With PBEsol+DMFT, we obtain for As8 Ca4 Cu1 Mn5 Ni2 in Fmm2, no. 42 a long-time d-shell moment in the paramagnet (maximum over sites) of 3.614 Bohr magnetons and a largest unscreened (instantaneous) d-shell local moment of 3.736 Bohr magnetons.
Calculations on an Ir atom occupying a Ni lattice site (site 1 of 2) in Ni4 O8 Sr1 in R-3m, no. 166 (sublattice concentration 1/8) with r2SCAN meta-GGA yield an electronic density of states near the Fermi level (within about 0.4 eV) of 0.436 states/eV per atom, a spin polarization near the Fermi level of 48.51 %, a net spin magnetic moment per cell of 2.806 Bohr magnetons and a largest single-site spin moment (m_max) of 1.622 Bohr magnetons.
With DFT (PBEsol), we obtain for a neutral P-site vacancy (site 3 of 8) in Al1 Ga5 In2 P8 in P3m1, no. 156 (supercell size: 48 atoms) (remark: doubtful: the moment doesn't fit the electron count, so bands are partly filled on this k-mesh) a calculated energy separation between the highest filled and lowest empty states of 0.000 eV.
With r2SCAN meta-GGA, we obtain for the neutral Cd self-interstitial in Bi2 Cd1 Ra2 in Ibam, no. 72 (30-atom supercell, referenced to the pure elements) a defect formation enthalpy ΔHf of 1.02 eV.
With DFT (PBEsol), we obtain for the (110) surface of V2Au3 in P4/nmm (9.3 Å film) (remark: not the ground state) a largest single-site spin moment (m_max) of 1.812 Bohr magnetons.
With HISS, we obtain for the In1 Pt4 (100) surface in I4/m, no. 87 (t_film = 9.4 Å) an electronic density of states near the Fermi level (within about 0.2 eV) of 0.419 states/eV per atom.
With r2SCAN meta-GGA, we obtain for a N atom occupying a S lattice site (site 1 of 5) in Hg1 S5 Se2 Zn6 in Cm, no. 8 (sublattice concentration 1/15) (remark: doubtful) a net spin magnetic moment per cell of 0.234 Bohr magnetons and a largest single-site spin moment (m_max) of 0.054 Bohr magnetons.
Calculations on a neutral Ga-on-Al antisite defect in Al1 As2 Ga3 Sb2 in C2, no. 5 (supercell size: 32 atoms) with r2SCAN meta-GGA yield a mean outward relaxation of the nearest neighbours around the defect of -0.004 Å and a maximum displacement of a host atom from its unrelaxed position of 0.006 Å.
With SCAN+rVV10, we obtain for Cs1 Te2 Ti1 in C2/c, no. 15 (remark: doubtful) an average electron effective mass of 1.68 m₀.
Calculations on Ag3 Ca4 Mg1 in P4/mmm, no. 123 with HSE06 hybrid DFT yield an electronic density of states near the Fermi level (within about 0.4 eV) of 0.632 states/eV per atom.
Calculations on In1 S1 Sc2 in R3m, no. 160 with MACE-MPA-0 (machine-learned potential) yield a polycrystalline shear modulus in the Voigt-Reuss-Hill approximation of 37.18 GPa, a Hill-averaged Young's modulus of 94.09 GPa, a single-crystal elastic constant C11 of 108.1 GPa, a single-crystal elastic constant C12 of 44.91 GPa, a single-crystal elastic constant C13 of 43.85 GPa and a single-crystal elastic constant C33 of 120.0 GPa.
With optPBE-vdW, we obtain for Ag1 Ga1 In2 Sc4 in R-3m, no. 166 a calculated energy gap of 0.00 eV.